According to r2SCAN meta-GGA, Cs2TeBrClF4 (P-1, #2) has a calculated density of 3.83 g cm⁻³ and a cohesive energy of the solid of 3.32 eV per atom.
At the r2SCAN meta-GGA level, TiPdSi (Pnma, #62) shows a volume per atom of 14.7 A^3/atom.
According to r2SCAN meta-GGA, a neutral gallium vacancy in MgRh3Ga2 (P-3m1, #164) has a vacancy-induced change in total magnetic moment of 0.00 Bohr magnetons.
According to HSE06 hybrid DFT, RuBe2H6 (C2/m, #12) has a calculated smallest direct gap of 3.31 eV and a calculated E_gap with SO coupling of 3.09 eV.
At the r2SCAN+D3 level, Hf2Te (P4/nmm) shows a formation energy per atom of -0.58 eV per atom.
According to r2SCAN meta-GGA, WB2O6 (Pmn21, #31) has a formation energy per atom of -2.39 eV per atom.
According to r2SCAN meta-GGA, LiSr2Mg2ScN4 (P21/m, #11) has a calculated density of 3.80 g cm⁻³, an energy relative to the most stable decomposition products of 32 meV atom⁻¹ and a cohesive energy of the solid of 4.20 eV per atom.
At the HSE06 hybrid DFT level, CsCdScSeS2 (Cmc21, #36) shows a calculated E_g of 3.06 eV.